Computed values

Compound & Symmetry & Theory & ⟨d$_{NN}$⟩ (Se site, 6-fold coordination) [Å] \\
\hline
Mg$_2$PbSe$_4$Sn & P2/m, No. 10 & DFT (PBEsol) & 2.890 \\
ClSeTl$_3$ & C2/m, No. 12 & r2SCAN+rVV10 & 3.038 \\
BiIn$_2$SbSe$_4$ & P2/m, No. 10 & r2SCAN meta-GGA & 3.036 \\
CdMg$_4$Se$_6$Zn & P2/m, No. 10 & DFT (PBEsol) & 2.729 \\
ordered Mg$_{0.6}$Zn$_{0.4}$Se & C2/m, No. 12 & r2SCAN meta-GGA & 2.707 \\